First-principles data

We ran vdW-DF3-opt2 on C3H5N3O8 in Cmc21, no. 36 (P = 8 GPa) (remark: doubtful) and found that its mean electron mass is 6.54 electron masses.